Computed values

When a neutral Sc vacancy in YScPd in P31m (27-atom cell) is calculated with r2SCAN, the largest atomic shift in the host crystal is 0.265 angstrom.
We ran PBEsol on a (0001) slab of hexagonal FeNi3 in P63/mmc (6.0 Å thick film) (remark: doubtful) and found that its spin polarization near the Fermi level is -59.50 %.